First-principles data

Sn (Fm-3m)
functional: LDA
near-Fermi-level density of states (DOS, window half-width ≈ 0.2 eV): 0.505 states/eV per atom
average Fermi velocity: 15.71 10⁵ m/s

FePd4Ni4 (I4/mmm, tetragonal), -1.5% biaxial strain in the (110) plane
functional: EAM (force field)
V/N: 13 Å3/atom

MgNi2Ga (Fm-3m, cubic)
functional: PBEsol+DMFT
largest persistent d-electron local moment in the paramagnet: 0.082 Bohr magnetons
largest equal-time local magnetic moment of any d shell: 0.926 Bohr magnetons
quasiparticle mass enhancement factor m*/m_b: 1.294

Cs2Cu2Cd2Se3S (Cm, monoclinic), +2.25% uniaxial strain along [100]
functional: PBEsol
V/N: 28 Å3/atom